{"formula": "amorphous HfO2 with 6.7 OH per nm²", "case": "reaction O-H* + Hf(OiPr)4 → O-Hf(OiPr)3* + iPrOH (Hf(OiPr)4 = tetraisopropoxohafnium) at a full inhibitor layer of bis(dimethylamino)dimethylsilane (bound by SiMe2(NMe2)2 + H* → SiC4H12N* + C2H7N; 1.7 per nm²), less one molecule per cell,, 1.19 nm² cell, gas at 10 Pa", "xc": "transition-state theory on ωB97M-V//r2SCAN+rVV10", "remark": "not checked against measurements; crowded by its periodic images; one patch of a glass that a learned potential made; with estimated vibrations", "Arrhenius activation energy of the reaction from the adsorbed state (250 °C) [eV]": 0.35, "log10 of the rate constant of the reaction from the adsorbed state in s⁻¹ (250 °C)": 9.7}